Q: What does optB86b-vdW give for a parallel bilayer of CdI2-type ZnBr2 on ZrS2 in AbC BcA stacking (sites lettered from the bottom, anions in capitals, strained to a common lattice) (remark: not checked against measurements)?
A: The electrostatic potential step (vacuum above minus below) is 58.5 mV, the interlayer shear mode of rigid layers is 13.1 cm-1 and the interlayer breathing mode of rigid layers is 33.8 cm-1.

Task: estimate the DFT (r2SCAN) result for O diffusion along the Rh(111)/N-terminated WC-type TaN(0001) coincidence interface (16:13 surface unit cells, twist angle 13.9°, in-plane strain in TaN of 1.5% and 1.5%) (remark: this method missed its lab check; an idealized interface).
Answer: segregation energy from its most stable site in bulk Rh (negative if bound) -1.37 eV

Task: estimate the r2SCAN on HSE06 geometries result for Ni_La in hexagonal lanthana in P-3m1 (charge -2, spin 1/2, about C1 symmetry, nucleus: O with 1 Ni at 2.10 Å and 5 La at 2.58 to 2.84 Å, 2.1 Å from the atom with the most spin).
Answer: quadrupole coupling eQVzz/h of ¹⁷O -2.03 MHz and net spin on the atom (in its Voronoi cell) 0.058 electrons

Q: What does RPBE give for an ordered substitutional alloy with P occupying 1/8 of the As sites in gallium(III) arsenide in F-43m (neutral Ga8As7P supercell, space group F-43m, (111)[11-2] shear, all other stress components relaxed)?
A: The true shear stress (at 21% shear strain) is 4.77 GPa, the true shear stress (at 24.5% shear strain) is 5.10 GPa, the true shear stress (at 28% shear strain) is 5.33 GPa, the true shear stress (at 31.5% shear strain) is 5.43 GPa, the true shear stress (at 35% shear strain) is 5.37 GPa and the true shear stress (at 38.5% shear strain) is 5.27 GPa.